{"compound": "tetragonal CaLi₂GeSe₄", "space_group": "#121", "system": "on the lattice of Li2PbGeSe4", "method": "GW (G0W0 from HSE06)", "computed direct band gap [eV]": 2.814}